Computed values

compound & system & theory & remark & result \\
\hline
free-standing HfO$_{2}$ slab (parent phase: monoclinic P21/c, orientation: (001), cation layers: 6) & with 4 H2O taken up on each face per 26 Å² cell & LDA on r2SCAN+rVV10 geometries & not checked against measurements & relative energy ΔE taking the bulk m-phase (P21/c) and isolated H$_{2}$O at 0 K as zero -484.8 meV per cation \\
free-standing Hf$_{0.5}$Zr$_{0.5}$O$_{2}$ slab (parent phase: monoclinic P21/c, orientation: (001), cation layers: 2) & Hf and Zr in alternate planes, with 2 H2O taken up on each face per 27 Å² cell & r2SCAN on r2SCAN+rVV10 geometries & not checked against measurements & relative energy ΔE taking the bulk m-phase (P21/c) and isolated H$_{2}$O at 0 K as zero -61.0 meV per cation; parent bulk phase energy with the monoclinic (P21/c) bulk set to zero 0.3 meV per cation \\